Computed values

According to GGA-PBEsol, Y3CoTe [P21/m] (+3% shear strain between [010] and [100]) has a mean density of states in a window of roughly ±0.2 eV centred on E_F of 0.818 states/eV per atom, a ΔE vs. the undeformed cell of 2.880 meV per atom and a shearing stress (τ) of 1.234 GPa. According to MS2, triclinic Sn2GeSi5 [#1] (remark: doubtful: it includes the strain energy of another functional's geometry) has a ΔE vs. Amm2 order of 6.062 meV per atom. At the HSE level, monoclinic In2Ga2BAs5 [#5] shows a ΔE vs. I-4m2 order of -0.649 meV per atom. At the GGA-PBEsol level, monoclinic MgAgAlSe3 [#8] shows a m_e* of 0.14 m_e.